Formula; System; Theory; Remark; Result
low-density amorphous InGaZnO4 (4.75 g/cm³); "O atom (bonded to 2 In, 1 Ga and 1 Zn; 3.56 Å from the defect) at interstitial H (charge -1; as a hydroxyl; nearest metals Zn at 2.4 Å, In at 2.7 Å, In at 2.8 Å, Zn at 2.9 Å and In at 2.9 Å)"; LAK on r²SCAN geometries; "such values missed their lab check; a learned potential made the glass; metals trap two of the electrons, and in HSE06 such forms are almost never as stable as charge +1; includes a lasting rearrangement of the glass"; oxygen-17 quadrupolar coupling C_Q 3.79 MHz
gas-phase conversion of AlH(CH3)2 to Al(HCOO)(CH3)2 via protonolysis by HCOOH with release of H2; -; PW6B95-D3(BJ)//ωB97X-D3(BJ); -; enthalpy of reaction at 298 K -201.9 kJ mol⁻¹
non-crystalline Si3N4 with 4.3 surface NH2 and 4.3 surface NH per square nanometer; "reaction N-H* + MoCl5 → N-MoCl4* + HCl at a full inhibitor layer of HCOOH (bound by HCOOH + NH2* → CHO2* + NH3; 4.3 per nm²), 1.16 nm² slab cell, gas phase at 10 Pa"; transition-state theory on r²SCAN+rVV10; "not checked against measurements; its edge-sharing tetrahedra may be unusually reactive; one patch of a glass that a learned potential made; the slab has a lower form; with estimated vibrations"; "Arrhenius Ea of the reaction from the adsorbed state at 400 °C 1.26 eV; log10 of the first-order pre-exponential factor for reaction of the adsorbed species in s⁻¹ at 400 °C 13.2; log k (base 10, k in s⁻¹) for the surface reaction from the adsorbed state at 400 °C 3.7; log10 kr (reverse reaction, kr in s⁻¹) at 400 °C 5.5; log10 of the probability of reaction per gas-surface collision at 400 °C -5.7"
the gas-phase dissociation C3F3⁺ → CF2⁺ + C2F; parent molecule: trifluoropropargyl radical; ωB97M-V//ωB97X-D3(BJ); not checked against measurements; 0 K dissociation energy 7.30 eV